Simulation summary

| Crystal | Functional | Remark | Result |
|---|---|---|---|
| CaS(100) [Fm-3m] grown on Sr$_{2}$NI(10-11) [R-3m], fit 2 | r2SCAN+rVV10 | - | interface separation energy 0.299 J m⁻²; shortest film–substrate distance 3.02 Å; interface dipole potential step ΔV -1.10 eV |
| K(100) [Im-3m] grown on Bi$_{2}$Ru$_{2}$O$_{7}$(100) [Fd-3m], fit 4 | r2SCAN+rVV10 | - | interface separation energy 1.75 J m⁻²; shortest film–substrate distance 2.41 Å; contact potential difference -2.58 eV |
| Sr$_{2}$Ru$_{3}$O$_{10}$(100) [C2/m] grown on ScS(100) [Fm-3m] | r2SCAN+rVV10 | - | interface separation energy 3.71 J m⁻²; shortest film–substrate distance 1.85 Å; contact potential difference 1.42 eV |
| F-43m GaP(110) on R-3c LaAlO3(10-14) | r2SCAN+rVV10 | - | interface separation energy 1.58 J m⁻²; shortest film–substrate distance 1.95 Å; interface dipole potential step ΔV 1.70 eV |
| NbN(10-10) [P-6m2] grown on HfSiO$_{4}$(110) [I4$_{1}$/amd] | r2SCAN+rVV10 | this method failed a lab check: work of separation | interface separation energy 1.29 J m⁻² |
| PdSi(011) [Pnma] grown on BaO(100) [Fm-3m] | r2SCAN+rVV10 | this method failed a lab check: work of separation | interface separation energy 1.27 J m⁻² |
| Cu$_{2}$GeS$_{3}$(010) [Cc] grown on Cu$_{2}$SiS$_{3}$(010) [Cc], fit 2 | r2SCAN+rVV10 | - | interface separation energy 1.30 J m⁻²; shortest film–substrate distance 2.21 Å; interface dipole potential step ΔV -0.0576 eV |
| TiN(100) [Fm-3m] grown on CaS(100) [Fm-3m] | r2SCAN+rVV10 | this method failed a lab check: work of separation | interface separation energy 0.570 J m⁻² |
| RuGa$_{2}$(010) [Fddd] grown on Ca$_{3}$BN$_{3}$(110) [P4/mmm] | r2SCAN+rVV10 | - | interface separation energy 1.49 J m⁻²; shortest film–substrate distance 1.94 Å; interface dipole potential step ΔV 2.46 eV |
| R-3m Bi2Se3(0001) on Pnma Bi2S3(100) | r2SCAN+rVV10 | - | interface separation energy 0.250 J m⁻²; shortest film–substrate distance 3.23 Å; interface dipole potential step ΔV -0.00818 eV |
| NaBr(100) [Fm-3m] grown on LiI(100) [Fm-3m], fit 2 | r2SCAN+rVV10 | - | interface separation energy 0.173 J m⁻²; shortest film–substrate distance 2.65 Å; interface dipole potential step ΔV -0.370 eV |
| Na$_{2}$S$_{5}$(110) [Pnma] grown on BaTiO$_{3}$(110) [P4mm] | r2SCAN+rVV10 | - | interface separation energy 0.593 J m⁻²; shortest film–substrate distance 2.30 Å; interface dipole potential step ΔV -0.347 eV |
| BaTiO$_{3}$(100) [P4mm] grown on BaZrO$_{3}$(110) [Pm-3m] | r2SCAN+rVV10 | - | interface separation energy 1.96 J m⁻²; shortest film–substrate distance 1.84 Å; interface dipole potential step ΔV 0.213 eV |
| Fm-3m NaF(100) on P42/mmc PtS(001), fit 2 | r2SCAN+rVV10 | - | interface separation energy 0.202 J m⁻²; shortest film–substrate distance 2.88 Å; interface dipole potential step ΔV -0.0118 eV |
| Ni(001) coating on NbN(110) (rock salt structure) | r2SCAN+rVV10 | - | work of interfacial separation per unit area 3.60 J m⁻²; work of adhesion W$_{ad}$ (at most 2γ_metal) 3.60 J m⁻²; wetting angle 76.5 °; interfacial distance 1.96 Å |
| TaVO$_{5}$(010) [Pnma] grown on InSe(0001) [R3m] | r2SCAN+rVV10 | - | interface separation energy 0.182 J m⁻²; shortest film–substrate distance 3.10 Å; interface dipole potential step ΔV 0.513 eV |
| Im-3m Mo(110) on Cmcm HfGe2(010) | r2SCAN+rVV10 | - | interface separation energy 4.33 J m⁻²; shortest film–substrate distance 2.57 Å; contact potential difference 0.825 eV |
| ZrB$_{2}$(0001) [P6/mmm] grown on SrPd$_{5}$(0001) [P6/mmm] | r2SCAN+rVV10 | - | interface separation energy 5.11 J m⁻²; shortest film–substrate distance 2.63 Å; contact potential difference -0.344 eV |
| LaOS(201) [Cmce] grown on MgO(100) [Fm-3m] | r2SCAN+rVV10 | - | interface separation energy 0.638 J m⁻²; shortest film–substrate distance 2.10 Å; interface dipole potential step ΔV 0.0349 eV |
| R-3m KLaO2(0001) on R-3m RbNdS2(0001) | r2SCAN+rVV10 | - | interface separation energy 1.05 J m⁻²; shortest film–substrate distance 2.69 Å; interface dipole potential step ΔV -0.00368 eV |
| Tm(0001) [P6$_{3}$/mmc] grown on 4H SiC(0001)A | r2SCAN+rVV10 | this method failed a lab check: work of separation | interface separation energy 4.92 J m⁻² |
| NbGe$_{2}$(10-10) [P6$_{2}$22] grown on AlAs(110) [F-43m] | r2SCAN+rVV10 | this method failed a lab check: work of separation | interface separation energy 1.50 J m⁻² |
| NaBr(100) [Fm-3m] grown on InGaAs$_{2}$(001) [P-4m2] [zincblende (100)] | r2SCAN+rVV10 | - | interface separation energy 0.471 J m⁻²; shortest film–substrate distance 3.07 Å; interface dipole potential step ΔV -0.917 eV |
| ZrO$_{2}$(110) [Fm-3m] grown on GeO$_{2}$(110) [P4$_{2}$/mnm] | r2SCAN+rVV10 | - | interface separation energy 1.44 J m⁻²; shortest film–substrate distance 1.75 Å; interface dipole potential step ΔV -2.14 eV |
| Pnma TiSi(210) on F-43m BeS(110) | r2SCAN+rVV10 | this method failed a lab check: work of separation | interface separation energy 0.778 J m⁻² |
| PtSb(10-10) [P6$_{3}$/mmc] grown on Li$_{2}$Te(111) [Fm-3m], fit 2 | r2SCAN+rVV10 | this method failed a lab check: work of separation | interface separation energy 0.434 J m⁻² |
| Na$_{2}$Se(111) [Fm-3m] grown on Ge$_{2}$As$_{2}$Te$_{5}$(0001) [P-3m1] | r2SCAN+rVV10 | - | interface separation energy 0.264 J m⁻²; shortest film–substrate distance 3.19 Å; interface dipole potential step ΔV -0.634 eV |
| PrAlO$_{3}$(0001) [R-3c] grown on AlGaN$_{2}$(010) [Pmc2$_{1}$] [wurtzite (10-10)] | r2SCAN+rVV10 | - | interface separation energy 1.71 J m⁻²; shortest film–substrate distance 1.87 Å; interface dipole potential step ΔV -1.01 eV |
| Cu$_{2}$SnS$_{3}$(010) [Cc] grown on CaF$_{2}$(110) [Fm-3m] | r2SCAN+rVV10 | - | interface separation energy 0.773 J m⁻²; shortest film–substrate distance 2.10 Å; interface dipole potential step ΔV 2.02 eV |
| CaSO$_{4}$(100) [Cmcm] grown on HfO$_{2}$(101) [P4$_{2}$/nmc] | r2SCAN+rVV10 | - | interface separation energy 1.10 J m⁻²; shortest film–substrate distance 2.13 Å; interface dipole potential step ΔV -0.0145 eV |
| CaS(100) [Fm-3m] grown on CaCd$_{2}$Sb$_{2}$(0001) [P-3m1] | r2SCAN+rVV10 | - | interface separation energy 0.695 J m⁻²; shortest film–substrate distance 2.67 Å; interface dipole potential step ΔV -0.918 eV |
| MoO$_{2}$(010) [P2$_{1}$/c] grown on GaS(0001) [P6$_{3}$/mmc] | r2SCAN+rVV10 | this method failed a lab check: work of separation | interface separation energy 0.203 J m⁻² |